Calculated properties

Q: What does r²SCAN+rVV10 give for the reaction PH3(g) + Cl* → PH2* + HCl(g) (exchange with a surface group; the two bonds swap partners) at a surface Ge atom on chlorine-terminated Ge(110) surface (slab model with a 1.36 nm² lateral cell) (remark: includes the strain of a crowded layer)?
A: The formed P-Ge bond length in the final state (FS) is 2.34 Å.